## K₂NiP₂ (potassium nickel phosphide) (space group Cmcm)
HSE06 with spin-orbit coupling results
computed bandgap energy: 1.85 eV

## InCuP₂S₆ (space group P31c)
HSE06 results
computed bandgap energy: 2.48 eV

## Mn₄Nb₂O₁₃ (manganese niobium oxide) (space group C2/m)
r²SCAN results
computed bandgap energy: 0.42 eV

## moganite (SiO₂) (space group C2/c)
r²SCAN results
computed bandgap energy: 6.59 eV
experimental value: SiO2 (phase not stated): band gap = 9.0 eV (indirect)

## Tl2ScInSe4 (space group I-42m)
HSE06 results
computed bandgap energy: 1.39 eV

## ZnSiTe₃ (space group C2/m)
HSE06 results
computed bandgap energy: 1.18 eV

## AgBr (silver bromide) (space group P3m1)
HSE06 results
computed bandgap energy: 2.05 eV
experimental value: AgBr (NaCl structure, Fm-3m): band gap = 2.6 eV (298 K)

## BaLaH₅ (barium lanthanum hydride) (space group I4₁md)
r²SCAN results
computed bandgap energy: 2.07 eV

## Ba₄TiP₄ (barium titanium phosphide) (space group P4̄3n)
r²SCAN results
computed bandgap energy: 1.33 eV

## Ir₂ReGe₅As₂ (space group I4mm)
r²SCAN results
computed bandgap energy: 0.00 eV

## SiIF₅ (space group Cm)
r2SCAN+rVV10 results
computed bandgap energy: 2.32 eV

## Ba₉Hf₇O₂₅H₄ (space group P1)
HSE06 results
computed bandgap energy: 4.93 eV

## intermetallic TiAu₂ (space group Cmcm)
r²SCAN results
computed bandgap energy: 0.00 eV

## ordered Cs₀.₅Rb₀.₅ScI₃ (space group P6₃/mmc)
HSE06 results
computed bandgap energy: 0.86 eV

## Li2PbO3 (space group C2/m)
PBE results
computed bandgap energy: 1.53 eV

## AgPbF₈ (silver lead fluoride) (space group P2₁/c)
PBE results
computed bandgap energy: 0.00 eV